Computed values

The V_Ti–N complex in TiC (titanium monocarbide) (Fm-3m, cubic) was studied in r2SCAN (remark: not checked against measurements; the lowest interstitial has a host atom off its site, which may take a high barrier to reach; in the undisturbed crystal it would dissolve less, bind to vacancies much more strongly and perhaps move faster; the lone vacancy reconstructs, with host C displaced off the lattice sites), where its log₁₀ cv for 50% N trapping at 100 °C (cv in vacancies per host atom) equals -45.4, its log₁₀ cv for 50% N trapping at 400 °C (cv in vacancies per host atom) equals -24.8 and its log₁₀ cv for 50% N trapping at 800 °C (cv in vacancies per host atom) equals -15.3.